Simulation summary

Si-O acid hydrolysis in SiF3-OPO(OH)2 (cluster model of PSG, etchant: H3O⁺, solvent: water), extra explicit waters: 3, etchant: 1 M, mechanism: associative by ωB97M-V/SMD//B3LYP-D4 (remark: this method missed its lab check; probably too high, as the hydronium must stay beside the bond) -> ΔE‡_elec(gas) contribution to ΔG‡ (25 °C) 33.3 kJ mol⁻¹, solvation part of ΔG_act (continuum model, T = 25 °C) 15.4 kJ mol⁻¹, ΔZPE‡ at 25 °C -9.0 kJ mol⁻¹, finite-temperature enthalpy correction to the Gibbs free energy barrier (without ZPVE) at 25 °C 1.1 kJ mol⁻¹, −TΔ‡S (25 °C) -5.3 kJ mol⁻¹